DFT results

Formula  Space group  Theory  Result
A-site-ordered perovskite TbCu₃Fe₄O₁₂  -  r2SCAN+U  largest spin moment within a sphere without 4f moments 3.90 μB; best other order less best altermagnet -58 meV per magnetic atom
TmCrO3  Pnma  r2SCAN+U  largest spin moment within a sphere without 4f moments 2.37 μB; mean spin splitting in the top 1 eV of filled states 0.022 eV; mean spin splitting in the bottom 1 eV of empty states 0.015 eV; best other order less best altermagnet 1.6 meV per magnetic atom
T′-phase praseodymium cuprate  -  r2SCAN+U  largest spin moment within a sphere without 4f moments 0.56 μB
Pr2Co2Al  C2/c  r²SCAN  largest spin moment within a sphere without 4f moments 1.25 μB; best other order less best altermagnet -9.1 meV per magnetic atom
Pr5Ru2O12  C2/m  r²SCAN  largest spin moment within a sphere without 4f moments 1.34 μB
Ho₃Co₂Ge₃  Cmcm  r²SCAN  largest spin moment within a sphere without 4f moments 1.26 μB; best other order less best altermagnet -40 meV per magnetic atom
BaDyFe₂O₅  Pmma  r2SCAN+U  largest spin moment within a sphere without 4f moments 3.73 μB
HoMn₆Ge₆  P6/mmm  r²SCAN  largest spin moment within a sphere without 4f moments 2.45 μB; best other order less best altermagnet -177 meV per magnetic atom
NdMn₄Al₈  I4/mmm  r²SCAN  largest spin moment within a sphere without 4f moments 2.86 μB; best other order less best altermagnet -58 meV per magnetic atom
Sm₂Fe₂O₃Se₂  I4/mmm  r²SCAN  largest spin moment within a sphere without 4f moments 3.17 μB; best other order less best altermagnet -37 meV per magnetic atom
Nd2Co2SiC  Immm  r²SCAN  largest spin moment within a sphere without 4f moments 0.77 μB
Sm3OsO7  Cmcm  r²SCAN  largest spin moment within a sphere without 4f moments 1.31 μB; best other order less best altermagnet -3.2 meV per magnetic atom
Sr₂SmCu₂NbO₈  I4/mcm  r2SCAN+U  largest spin moment within a sphere without 4f moments 0.60 μB; mean spin splitting in the top 1 eV of filled states 0.003 eV; mean spin splitting in the bottom 1 eV of empty states 0.00 eV; best other order less best altermagnet 0.0 meV per magnetic atom
Er3FeSi3  C2/m  r²SCAN  largest spin moment within a sphere without 4f moments 2.27 μB
Ba2PrRuO6  C2/m  r²SCAN  largest spin moment within a sphere without 4f moments 1.60 μB
ErMn₂Si₂  I4/mmm  r²SCAN  largest spin moment within a sphere without 4f moments 2.35 μB
TmTi₂Ga₄  I4/mmm  r²SCAN  largest spin moment within a sphere without 4f moments 0.73 μB
Tb₃Ni₁₃B₂  P6/mmm  r²SCAN  largest spin moment within a sphere without 4f moments 0.49 μB
NdCrAsO  P4/nmm  r²SCAN  largest spin moment within a sphere without 4f moments 3.04 μB
Dy₆Co₂Ga  Immm  r²SCAN  largest spin moment within a sphere without 4f moments 0.82 μB
BaNdMn₂O₅  P4/mmm  r2SCAN+U  largest spin moment within a sphere without 4f moments 3.69 μB
Ba₃NdRu₂O₉  P6₃/mmc  r²SCAN  largest spin moment within a sphere without 4f moments 1.35 μB; best other order less best altermagnet -96 meV per magnetic atom
PmYU₂P₄  P2/m  r²SCAN  largest spin moment within a sphere without 4f moments 2.24 μB
Tb₇MnBr₁₂  R3̄  r2SCAN+rVV10  largest spin moment within a sphere without 4f moments 2.85 μB